DFT results

| formula | system | method | remark | net Bader charge on the Hf atom [e] | summed ligand Bader charge [e] | outward atomic displacement of Hf [Å] | shortest surface bond of the Hf atom [Å] | number of surface bonds retained by the Hf atom |
|---|---|---|---|---|---|---|---|---|
| HfF4(-111) | top Hf atom (originally bonded to 6 F) carrying 4 acac (the surface has 4 F fewer), surface area of 1.78 nm² per cell | r2SCAN+rVV10 | a state may be metastable; crowded by its periodic images | 2.87 | -2.42 | 0.24 | 2.12 | 3 |